{"compound": "CrMn2CuO6", "space_group": "C2/m", "method": "r²SCAN", "density ρ [g cm⁻³]": 4.40, "formation energy with respect to competing phases [meV atom⁻¹]": 64, "cohesive energy per atom [eV per atom]": 4.93}
{"compound": "Tl4Pd12B", "space_group": "Cmmm", "method": "r²SCAN", "density ρ [g cm⁻³]": 12.80, "cohesive energy per atom [eV per atom]": 4.03, "electronic density of states at the Fermi level N(E_F) [per eV per atom]": 0.375}
{"compound": "ZnRh2O4", "space_group": "Fd-3m", "method": "r²SCAN", "density ρ [g cm⁻³]": 7.19, "formation energy with respect to competing phases [meV atom⁻¹]": -38, "cohesive energy per atom [eV per atom]": 4.51}
{"compound": "InGeO3", "space_group": "P-31m", "method": "r²SCAN", "density ρ [g cm⁻³]": 5.35, "formation energy with respect to competing phases [meV atom⁻¹]": 84, "cohesive energy per atom [eV per atom]": 4.60}
{"compound": "ordered Mg0.5Hg0.5Te", "space_group": "I-42d", "method": "r²SCAN+rVV10", "density ρ [g cm⁻³]": 5.86, "formation energy with respect to competing phases [meV atom⁻¹]": 15, "cohesive energy per atom [eV per atom]": 2.47}
{"compound": "Mo2V2O11", "space_group": "P21/m", "method": "r²SCAN", "density ρ [g cm⁻³]": 3.88, "cohesive energy per atom [eV per atom]": 5.69}
{"compound": "Ga6InCu4Ni4Nb", "space_group": "P-43m", "method": "r²SCAN+rVV10", "density ρ [g cm⁻³]": 8.82, "formation energy with respect to competing phases [meV atom⁻¹]": 172, "cohesive energy per atom [eV per atom]": 4.13, "electronic density of states at the Fermi level N(E_F) [per eV per atom]": 0.27}
{"compound": "Zr3Ru3SiP2", "space_group": "P-62m", "method": "r²SCAN", "density ρ [g cm⁻³]": 7.99, "formation energy with respect to competing phases [meV atom⁻¹]": -41, "cohesive energy per atom [eV per atom]": 6.45, "electronic density of states at the Fermi level N(E_F) [per eV per atom]": 0.47}